Computed values

| compound | symmetry | case | method | result |
|---|---|---|---|---|
| monoclinic CrTeSe4 | P2/m | at 300 K | r2SCAN+rVV10 | median mean free path of heat-carrying phonons 49 nm; median heat-carrier speed 2.2 km/s; median relaxation time τ of the heat carriers 21 ps |
| trirutile-type MgTa2O6 | - | Ta 4f7/2 | HSE | BE relative to the VBM 23.19 eV |
| monoclinic ZrSnGe2O7 | C2 | - | r²SCAN | largest purely electronic Pockels coefficient rel 1.61 pm/V |
| tetragonal La2O | P4/mmm | - | r²SCAN | differential Raman cross section per unit volume of the strongest line 0 ×10⁻⁹ per cm per sr; Raman efficiency (total) 0 ×10⁻⁹ per cm per sr |
| rhombohedral Ni2ScSbO6 | R3 | - | PBEsol+U | maximum thickness-shear-mode (TSM) coupling coefficient k² 1.9 %; maximum effective transverse piezoelectric coefficient e31,f 0.51 C/m²; energy harvesting figure of merit in the optimum orientation 2.3 GPa |
| rhombohedral Sr3YCoO6 | R-3c | at 600 K | r2SCAN+U | force from third-order IFCs as % of that from second-order IFCs at classical thermal displacements 19; percentage of the inverse lifetime of heat-carrying phonons due to four-phonon collisions 8; percentage contribution of tunneling to thermal conductivity 16 |
| hexagonal YMgPd | P-62m | - | r²SCAN | energy below which phonons contribute half of the electrical resistivity at 77 K 11 meV |
| rhombohedral Ca4PtO6 | R-3c | electrons as charge carriers | r2SCAN + spin-orbit coupling | 600 K Seebeck coefficient when doped to 1e+18 carriers per cubic centimeter -806 μV K⁻¹; 600 K Seebeck coefficient when doped to 1e+19 carriers per cubic centimeter -608 μV K⁻¹; 600 K Seebeck coefficient when doped to 1e+20 carriers per cubic centimeter -410 μV K⁻¹; 600 K Seebeck coefficient when doped to 1e+21 carriers per cubic centimeter -216 μV K⁻¹ |